Computed values

With DFT-r2SCAN, we obtain for D022 MoAl$_3$ a D(E) averaged from about 0.2 eV below to about 0.2 eV above E$_F$ of 0.663 states/eV per atom and a ⟨v$_F$⟩ of 3.624 10⁵ m/s. Experimentally, LiNbO3 (R3c) has a smallest direct gap of 3.9 eV (single crystal, 298 K, direct transition). Calculations on tetragonal lithium metaniobate in P4mm with DFT-r2SCAN yield a calculated minimum vertical band gap of 3.131 eV. As measured, InGaO3 (β-Ga2O3 type, C2/m) has a band gap of 3.3 eV (approximate). With HSE06@PBE, we obtain for monoclinic InGaO$_3$ (indium gallium oxide) in Cm a calculated band gap E$_g$ of 3.03 eV. Experiment gives unstrained ZnSe (F-43m) a band gap of 2.7 eV (bulk). With HSE03, we obtain for tetragonal zinc monoselenide in I$\bar{4}$m2 (constrained to the MnSe lattice) a calculated band gap E$_g$ of 1.84 eV.